Calculated properties

We ran DFT (r2SCAN) on a Cd-on-Ag substitution (Cd(Ag)) in 2H-AgNiO2 [P63/mmc] (on 1 of 8 sublattice sites) and found that its density of states within about 0.4 eV of the Fermi level is 0.386 states/eV per atom, its spin polarisation near the Fermi level is 99.09 %, its net spin moment of the cell is 9 μB and its largest spin moment on one atom is 1.121 μB.

We ran DFT (r2SCAN) on an ordered GaP0.4Sb0.6(100) slab [Imm2] (8.3 Å slab) and found that its surface energy is 0.60 J/m².

We ran GAM on a neutral vacant Pd site (Va(Pd)) (next to 10 Co and 2 Pd) in Co5Pd3 [I4/mmm] (32-site supercell, μ_Pd at the Pd-rich limit) (remark: doubtful: it includes the strain energy of another functional's geometry) and found that its formation energy is 2.01 eV.

When Zr2Ni2GaSb [I-42d] is calculated with PBEsol+U (remark: doubtful: the gap is so narrow that the bands may be inverted), the mean electron effective mass is 0.31 electron masses.

When Rh3Co2Ru2Ti [Pmm2] is calculated with MS0, the calculated band gap is 0.00 eV.

When La2SnI2 [P-3m1] is calculated with rVV10, the bulk modulus is 24 GPa.

We ran DFT (PBEsol) on a neutral vacant Cd site (Va(Cd)) (site 1 of 4) in ordered CdSe0.25Te0.75 [Pc] (relative to the pure elements, supercell of 32 atoms) (remark: doubtful) and found that its formation energy is 2.56 eV.

We ran HISS on a LaCu2F6(110) slab [C2/m] (11.1 Å slab) and found that its largest spin moment on one atom is 0.503 μB.

We ran DFT (LDA) on a sheet of ZrTi3Se8 and found that its electron affinity is 5.46 eV.

When a P-on-N substitution (P(N)) (next to 6 Ta) in Ta2WMoN4 [P3m1] (on 1 of 16 sublattice sites) is calculated with DFT (r2SCAN), the lattice constant a is 2.922 Å, the lattice constant c is 11.67 Å, the mean distance from the doped site to its 6 nearest neighbours is 2.353 Å and the change in volume per atom is 3.370 %.

When a Sc3CoZn2(110) slab [P4/mmm] (4.5 Å slab) is calculated with hybrid DFT (HSE06), the net magnetic moment is 0.08 μB per atom.

When a neutral Fe-on-Ca antisite in Ca6FeN5 [P63/mcm] (24-atom cell) is calculated with DFT (r2SCAN) (remark: doubtful: the cells may differ in a second way, such as a distortion that only some of them made, so their differences needn't come from the stated change), the density of states within about 0.4 eV of the Fermi level is 0.152 states/eV per atom.